Computed values

When a Hf atom (in C6H18HfN3; bonded to 3 N, and to 3 O of the surface) of the adsorbed product of the step O-H* + Hf(NMe2)4 → O-Hf(NMe2)3* + HNMe2 on hydroxylated (001) face of monoclinic-phase HfO₂ bearing 7.6 bridging OH groups per square nanometer (0.95 nm⁻² coverage) is calculated with r2SCAN ΔSCF on r2SCAN+rVV10 geometries (remark: its lab check passed, but had no case like this; its calibration, in a metal, may not carry over; the product may have lower forms; less sure for a transition metal in a compound), the core-level Hf 4f7/2 binding energy (from the vacuum level of the adsorbate-free surface, calibrated to one measured line) is 20.58 eV.